Simulation summary

* V_W–V_Se divacancy in free-standing monolayer 2H-WSe2: rev-vdW-DF2 (remark: not checked against measurements) formation energy when neutral (from bcc W and solid Se) 6.01 eV, neutral-state formation energy at the W-rich chemical potential limit 5.27 eV, neutral-state formation energy at the Se-rich chemical potential limit 4.53 eV
* Ca-Si co-doped wurtzite Al0.75Sc0.25N with 2.08% Ca and 2.08% Si on the cation sites, stress-free, one quasi-random Al34Sc12SiCaN48 cell: r2SCAN+rVV10 effective coordination number of Si 4.0, mean bond length of silicon atoms 1.788 Å, effective coordination number of N 3.7, mean bond length of nitrogen atoms 1.928 Å
* Si(100)-(2×1) surface with every surface dimer terminated by one F per atom, etch step (*Si)2(*SiF)Si• + HF(g) → (*Si)2(*SiF)SiF + H(g) (the dangling bond taking F from HF), 1.18 nm² cell: RPBE//r2SCAN+rVV10 (remark: not checked against measurements) net reaction energy including product desorption, relative to the separated reactants 0.48 eV
* bare Ru(0001), reaction [C3H9OSi]* + Hf(NMe2)4 → NMe2* + [C3H9OSi]Hf(NMe2)3* (Hf(NMe2)4 = tetrakis(dimethylamido)hafnium) at a full inhibitor layer of methoxytrimethylsilane (bound by SiMe3(OMe) → SiC4H11O* + ½ H2; 2.5 per nm²), 1.57 nm² cell: r2SCAN+rVV10 (remark: not checked against measurements) reaction energy from the separated reactants to the adsorbed products 0.21 eV
* Hf4CuP (P4/mcc), r2SCAN structure: HSE06 hybrid DFT ballistic-limit conductance per cross-sectional area, current crossing the (001) plane 0.480 ×10¹⁵ S/m², ballistic-limit conductance per cross-sectional area, current crossing the (100) plane 0.365 ×10¹⁵ S/m², ballistic-limit conductance per cross-sectional area, current crossing the (110) plane 0.381 ×10¹⁵ S/m², ballistic-limit conductance per cross-sectional area, current crossing the (101) plane 0.459 ×10¹⁵ S/m², ballistic-limit conductance per cross-sectional area, current crossing the (111) plane 0.452 ×10¹⁵ S/m²
* interstitially dissolved nitrogen just under the stepped (211) face of iridium, 1.4 N atoms/nm², most stable site up to 2.15 Å deep: rev-vdW-DF2 lowest of the three vibrational frequencies of N (host atoms fixed) 449 cm-1, middle of the three vibrational frequencies of N (host atoms fixed) 481 cm-1, frequency ν of the stiffest of the three localized N modes with the host held fixed 809 cm-1
* ZrO2 in the polar orthorhombic phase (space group Pca2_1, No. 29) with uncompensated V_O on 3.12% of O sites, (111) film at -2% biaxial strain, Zr32O62 cell, single domain, axis 1 the long one and 3 along the polarization as counted from fluorite: r2SCAN+rVV10 (remark: not checked against measurements) effective piezoelectric coefficient d33,f of a clamped film along the film normal -3.39 pm/V
* isolated system of one neutral technetium atom and one neutral lanthanum atom, lowest electronic state found, spin-unrestricted: scalar-relativistic ωB97M-V (remark: unlike r2SCAN's) net number of unpaired spins at a separation of 0.7 Å 2
* Al vacancy at the 180° domain wall on (21-30) in wurtzite AlN, an IDB* with a kink every 2½ cells, whose step moves those kinks, charge -3, one defect per 82 Å² of wall: LDA on r2SCAN+rVV10 geometries (remark: not checked against measurements; uncorrected for its images' field, which can attract the wall) defect–domain-wall binding energy (positive = attractive) 0.622 eV, defect energy offset between the two domains, magnitude 0.000 eV
* amorphous InGaZnO4 quenched at 3 K/ps, O atom (bonded to 1 In, 1 Ga and 2 Zn; 2.93 Å from the defect) at interstitial H (charge -1; as H on metal; nearest metals Zn at 1.7 Å, In at 1.8 Å, In at 2.8 Å, Ga at 3.3 Å and Zn at 3.5 Å): r2SCAN meta-GGA (remark: not checked against measurements; a learned potential made the glass; usually not the lowest form at this charge; without the cell's charged background, about 0.2 eV higher per unit of positive charge; with the core hole its sign may differ) O 1s binding energy shift without final-state effects, relative to the O average in the defect-free film -0.63 eV, initial-state chemical shift of the O 1s XPS binding energy from the same atom's defect-free value 0.29 eV
* reaction C2H2* → 2 CH* on Si-terminated MnP-type RhSi(011) (axes b < a < c): harmonic transition-state theory on rev-vdW-DF2 (remark: this method missed its lab check on barriers) log10(k_1/s⁻¹), forward step, T = 200 °C -12.1, log10(k_1/s⁻¹), forward step, T = 300 °C -7.6, log10(k_1/s⁻¹), forward step, T = 400 °C -4.5, log10 of the backward rate constant in site⁻¹ s⁻¹ at 300 °C and unit coverages 5.3, log10 of the fraction of gas-phase collisions with the surface that lead to reaction at 300 °C -6.3
* gas-phase dissociation SiCpH2⁻ (rearranged) → SiCpH⁻ (rearranged) + H: ωB97M-V//ωB97X-D3(BJ) (remark: not checked against measurements) ΔE_diss(0 K) 3.31 eV